{"formula": "InNi5Se", "sg": "P4/mmm, No. 123", "case": "S_Se, 1 in 4", "xc": "PBEsol+DMFT", "largest persistent d-electron local moment in the paramagnet [μ_B]": 0.090, "largest unscreened (instantaneous) d-shell local moment [μ_B]": 0.986}
{"formula": "V2IrCo2", "sg": "P4/mbm", "xc": "LDA", "electronic density of states near the Fermi level (within about 0.4 eV) [states/eV per atom]": 1.023}
{"formula": "Nb3WPt2Al6", "sg": "R3m", "xc": "r²SCAN", "speed of sound (shear waves, polycrystal) [km/s]": 3.669, "Debye temperature from elastic constants [K]": 486.8}
{"formula": "IrCoTa2Ge2", "sg": "Cmm2, No. 35", "xc": "MACE-MPA-0 (machine-learned potential)", "formation energy [eV per atom]": -0.22}
{"formula": "cubic niobium carbide", "case": "Rh_Nb, 1 in 27", "xc": "GGA-PBEsol", "electronic density of states near the Fermi level (within about 0.4 eV) [states/eV per atom]": 0.401}
{"formula": "W2P3", "sg": "C2/m, No. 12", "case": "(001) slab, 7.6 Å film", "xc": "GGA-PBEsol", "specific surface energy [J/m^2]": 2.01}
{"formula": "Pd3V", "case": "slab model of the (111) surface, about 11 Å thick, with Pt for the outermost Pd", "xc": "r²SCAN", "magnetic moment [μB/atom]": 0.35}
{"formula": "RhFrF6", "sg": "R-3, No. 148", "case": "Cl_F, 1 in 18", "xc": "HISS", "remark": "doubtful", "theoretical largest gap near EF [eV]": 2.320}
{"formula": "YAuAgAl", "sg": "F-43m", "case": "neutral Ag-on-Al antisite, 32-atom cell", "xc": "r²SCAN", "electronic density of states near the Fermi level (within about 0.4 eV) [states/eV per atom]": 0.397}
{"formula": "BiLaO2Se", "sg": "P21/m, No. 11", "case": "(010) slab, 4.1 Å film", "xc": "HSE", "theoretical band gap Eg [eV]": 3.36}
{"formula": "CdKSbCl6", "sg": "P312, No. 149", "case": "(11-20) slab, 10.3 Å film", "xc": "r²SCAN", "valence band maximum below the vacuum level [eV]": 7.23}
{"formula": "GaRuSr2", "sg": "R3m, No. 160", "case": "Al_Ga, 14.3% Al", "xc": "OFR2", "electronic density of states near the Fermi level (within about 0.4 eV) [states/eV per atom]": 0.689}
{"formula": "GeTiTe3", "sg": "R-3, No. 148", "xc": "PBEsol+DMFT", "largest persistent d-electron local moment in the paramagnet [μ_B]": 0.534, "largest unscreened (instantaneous) d-shell local moment [μ_B]": 1.610, "mass enhancement m*/m": 1.542}
{"formula": "FeGa2Al6", "sg": "P-62m", "case": "(10-10) surface, 6.1 Å film", "xc": "WC", "electronic density of states near the Fermi level (within about 0.2 eV) [states/eV per atom]": 0.543, "spin polarisation of the electronic states near the Fermi level [%]": -23.33, "maximum site-projected spin moment [μ_B]": 0.853}
{"formula": "AlCuTi", "sg": "Imma, No. 74", "case": "In_Al, 1 in 12", "xc": "r²SCAN", "substitutional energy [eV]": 1.06}
{"formula": "FeLiO3", "sg": "Pnna, No. 52", "case": "(100) slab, 7.1 Å film", "xc": "PBEsol+DMFT", "remark": "not the ground state", "largest persistent d-electron local moment in the paramagnet [μ_B]": 2.837, "largest unscreened (instantaneous) d-shell local moment [μ_B]": 3.095}
{"formula": "AlGaScN3", "sg": "Cmc21, No. 36", "case": "neutral Ga_Sc, 24-atom cell", "xc": "optB86b-vdW", "theoretical largest gap near EF [eV]": 2.736, "theoretical energy separation between the highest filled and lowest empty states [eV]": 2.736}
{"formula": "In2MgSr3", "sg": "P4/mmm, No. 123", "case": "(110) slab, 5.7 Å film", "xc": "GGA-PBEsol", "remark": "doubtful: this method may have relaxed the cell to another structure than the given one", "E_vac − EF [eV]": 2.75}
{"formula": "AlCuAg2Sc4", "sg": "R-3m, No. 166", "xc": "GGA-PBEsol", "elastic constant C33 [GPa]": 169.2, "elastic constant C44 [GPa]": 32.80, "ν_VRH": 0.326, "longitudinal sound speed in the polycrystalline material [km/s]": 5.059, "speed of sound (shear waves, polycrystal) [km/s]": 2.571, "Debye temperature from elastic constants [K]": 323.4}
{"formula": "AuV4SiC2", "sg": "P-6m2, No. 187", "xc": "r2SCAN+SOC", "remark": "doubtful: it includes the strain energy of another functional's geometry", "formation energy [eV per atom]": -0.54}
{"formula": "delta1-molybdenum mononitride", "case": "Zn_Mo, 5.56% Zn", "xc": "GGA-PBEsol", "electronic density of states near the Fermi level (within about 0.4 eV) [states/eV per atom]": 0.497}
{"formula": "Al4B3As7", "sg": "Imm2, No. 44", "case": "Si_B (site 2 of 2), 1 in 6", "xc": "r²SCAN", "theoretical largest gap near EF [eV]": 0.743, "theoretical energy separation between the highest filled and lowest empty states [eV]": 0.000}
{"formula": "Al2BP3", "sg": "Imm2", "case": "(100) surface, 7.2 Å film", "xc": "LDA", "E_vac − E_CBM [eV]": 4.88}
{"formula": "V3Ta3SiGe2", "sg": "P-62m, No. 189", "xc": "LDA", "remark": "doubtful: it includes the strain energy of another functional's geometry", "formation energy [eV per atom]": -0.44}
{"formula": "Co2La", "sg": "Fd-3m, No. 227", "case": "Rh_Co, 25% Rh", "xc": "GGA-PBEsol", "lattice parameter along the a axis [Å]": 7.298, "⟨d⟩ from the doped site to its 6 NNs [Å]": 2.646, "volume change per atom [%]": 6.372}
{"formula": "IrTiZr", "sg": "C2/m, No. 12", "case": "Y_Zr, 1 in 12", "xc": "HSE12", "electronic density of states near the Fermi level (within about 0.4 eV) [states/eV per atom]": 0.502}
{"formula": "IrBa2O3", "sg": "Immm, No. 71", "case": "(001) slab, 13.3 Å film", "xc": "GGA-PBEsol", "specific surface energy [J/m^2]": 0.51}
{"formula": "Sn7C", "sg": "P-43m", "xc": "HSE", "theoretical band gap Eg [eV]": 0.00}
{"formula": "Zn2PdMg4", "sg": "R-3m, No. 166", "xc": "GGA-PBEsol", "theoretical band gap Eg [eV]": 0.00}
{"formula": "InCu2Mg", "sg": "P63/mmc, No. 194", "case": "(11-20) slab, 10.9 Å film", "xc": "HSE", "theoretical band gap Eg [eV]": 0.00}
{"formula": "ordered CdS0.5Te0.5", "sg": "I-42d, No. 122", "xc": "Stillinger-Weber (force field)", "atomic volume [Å³/atom]": 29.1}
{"formula": "ZnZr6Sb2", "sg": "P31m, No. 157", "case": "neutral V_Zr (11-fold site), 27-atom cell, from the pure elements", "xc": "r²SCAN", "ΔEf [eV]": 3.19}